PBEsol+D3 gives a (110) slab of ordered Ba0.2Ca0.8Te (space group C2/m, no. 12) (t_film = 8.6 Å) an ionization potential of 4.44 eV. r²SCAN predicts that B2CRh2Th (space group I4/mmm, no. 139) has a formation energy of -0.77 eV/atom. GGA-PBEsol predicts that a (10-10) slab of BeSTe2Zn2 (space group P63mc, no. 186) (t_film = 6.9 Å) has a surface energy of 0.29 J/m2. r²SCAN gives PbS5Sn4 (space group I4, no. 79) a formation energy of -0.47 eV/atom. r2SCAN+rVV10 gives substitutional Al on the Mg site (13-fold site) in CoMg6Sn2 (space group P-62m, no. 189) (site fraction 1/18) (remark: doubtful) a substitution energy of 0.22 eV. GGA-PBEsol predicts that Li2S (space group P63/mmc, no. 194) has a formation energy of -1.17 eV/atom. In experiments on Li2S (Fm-3m), the formation enthalpy is -446.6 kJ/mol (298 K). GGA-PBEsol gives a (11-20) slab of CsHNaP (space group P3m1, no. 156) (t_film = 10.2 Å) a surface energy of 0.34 J/m2. r2SCAN+D3(BJ) predicts that a (110) slab of Ir8Mg (space group I4/mmm, no. 139) (t_film = 11.5 Å) has a density of states within about 0.2 eV of the Fermi level of 1.048 states/eV per atom. GAM predicts that Hg substituting for Ga (site 2 of 2) in CdGa4O7 (space group C2/c) (1 in 8) (remark: doubtful: it includes the strain energy of another functional's geometry) has a substitution energy of 6.28 eV. r²SCAN predicts that a neutral Ba vacancy in melilite-type Ba2FeGe2O7 (cell size N_atoms = 48) has a calculated widest gap near the Fermi level of 1.582 eV and a calculated gap between filled and empty levels of 0.000 eV. HISS gives a slab model of the (10-10) surface of As2Ba3BiNa3 (slab thickness of about 7 Å, surface indexed in the ordered cell) a calculated band gap of 0.66 eV. PET-OMat-S (machine-learned potential) predicts that a (100) slab of Ag2SnTe3 (space group Cmc21, no. 36) (t_film = 6.7 Å) has a surface energy of 0.13 J/m2.